First-principles data

We ran MACE-MPA-0 (machine-learned potential) on ordered Cs1.5Rb0.5Te0.5S0.5Se2 [Cm, no. 8] and found that its formation energy is -0.8 eV/atom.
We ran HSE06 on MgAg2SnSe4 [I-42m, no. 121] (remark: doubtful) and found that its calculated widest gap near the Fermi level is 1.112 eV.
When ordered Mg0.5Cd0.5Se0.5Te0.5 [R3m, no. 160] is calculated with HSE06, the calculated band gap is 1.8 eV.
We ran PBEsol on substitutional Zr on the Nb site (site 1 of 2) in NbIr [Pmma, no. 51] (1 in 12) and found that its substitution energy is -0.2 eV.